DFT results

HSE06 predicts that anti-ReO3 cuprous nitride has a calculated band gap of 0.97 eV. Measurements on it find a band gap of 1.75 eV.